crystal, space group, case, theory, remark, IP [eV]
In5P4Sb, Cm, "(010) surface, 6.4 Å film", HSE06 hybrid DFT, -, 5.44
Al5P4Sb, I-4, "(100) surface, 8.8 Å film", r2SCAN+rVV10, -, 4.89
HSSc, P-6m2, "(11-20) slab, 8.7 Å thick film", DFT (PBEsol), -, 4.98
H4N2Sr, I41/amd, "(001) slab, 5.5 Å thick film", DFT (PBEsol), -, 3.79
AsBrS, P21/m, "two-dimensional crystal, 1L", TASK, -, 6.46
BaAgBiTe3, P21/m, "(010) surface, 4.5 Å film", HISS, -, 5.35
BeCd2SeTe2, Imm2, "(010) slab, 6.4 Å thick film", TASK, -, 5.12
CuTe3TiTl, P21/m, "(010) slab, 3.9 Å thick film", r2SCAN meta-GGA, -, 5.50
Pb3SeSn2Te4, I4/mmm, "(100) slab, 8.9 Å thick film", HISS, -, 4.89
TaMoReS6, -, "neutral Mo-on-S antisite (next to 1 Re and 2 Ta) in a sheet, 27-atom cell", r2SCAN meta-GGA, doubtful, 5.43
NaLi2Sb, Fm-3m, "(110) surface, 16.7 Å film", HSE06 hybrid DFT, -, 4.00
H4K2Mg, I4/mmm, "(100) slab, 10.0 Å thick film", PBEsol+D3(BJ), -, 3.62
ordered CuIn0.5Ga0.5SeTe, C2, "(100) slab, 14.7 Å thick film", DFT (PBEsol), -, 4.74
LuAP (lutetium orthoaluminate), -, "(001) slab, 5.1 Å thick film", HSE06 hybrid DFT, -, 6.81
Sr2CeO4 (distrontium cerium oxide), Pbam, "(100) slab, 12.1 Å thick film", HSE06 hybrid DFT, -, 5.87
I2OTh, R3m, "two-dimensional crystal, 2L", DFT-LDA, -, 5.94
CdHK2Sb, P21/m, "(010) slab, 7.2 Å thick film", DFT (PBEsol), -, 3.45
S5SnTeW2, Cm, "two-dimensional crystal, 2L", rVV10, doubtful, 5.88
In2GaAlTe4, C2, "(100) surface, 10.5 Å film", r2SCAN meta-GGA, "doubtful: the cells may differ in a second way, such as a distortion that only some of them made, so their differences needn't come from the stated change", 5.27
HoKS2, R-3m, "(11-20) slab, 8.0 Å thick film", DFT (PBEsol), not the ground state, 4.49
ordered Mg0.5Zn0.5Se0.75Te0.25, Cm, "(010) slab, 4.2 Å thick film", r2SCAN+D3(BJ), -, 6.18
Al2BP3, Imm2, "(100) slab, 3.6 Å thick film", HSE12s, -, 6.33
ordered Hg0.4Zn0.6Te, Cm, "(010) slab, 8.8 Å thick film", DFT-LDA, -, 5.25
BaBi2CaZn, Cmc21, "(100) slab, 4.8 Å thick film", vdW-DF3-opt1, -, 3.47
BaMo3Te3, P63/m, "(0001) slab, 4.6 Å thick film", r2SCAN meta-GGA, -, 4.81
BaGaLiP2, C2/m, "(110) slab, 7.6 Å thick film", r2SCAN meta-GGA, -, 4.03
La2OS2, Cmc21, "(010) slab, 7.6 Å thick film", MVS, -, 5.12
InO8V2Y, I-4m2, "(100) slab, 10.5 Å thick film", r2SCAN+D3(BJ)-ATM, -, 7.67
ordered In0.25Ga0.75P0.75As0.25, R3m, "(11-20) slab, 7.9 Å thick film", HISS, -, 5.92
IrKS2, R-3m, "(11-20) slab, 7.4 Å thick film", DFT-LDA, -, 3.76
CoPbO6At, P312, "(11-20) surface, 5.2 Å film", SOGGA, -, 5.45
CaO2 (calcium dioxide), Immm, "(001) slab, 9.1 Å thick film", r2SCAN meta-GGA, -, 4.12